DFT results

1. ordered In0.5Ga0.5P0.5Sb0.5 (space group P3m1), under biaxial strain of -1.2% in the (0001) plane: RPBE calculated energy band gap 0.00 eV
2. Pt6PbSb (space group P4/mmm), +1.5% [110] uniaxial strain, lateral dimensions fixed: DFT (PBE) avg. NN distance rNN 2.878 Å, d_min(Pt–first shell) 2.867 Å, distance from Pt to its farthest first-shell neighbor 2.955 Å
3. Zr4CN3 (space group Cmmm), -1% strain applied along the [001] axis: DFT (PBE) distance from Zr to its farthest first-shell neighbor 2.336 Å, average transverse strain 0.247 %
4. TiTaS2Te2, 2D sheet, biaxial in-plane strain ε = +2%: DFT (r2SCAN) work function φ 4.82 eV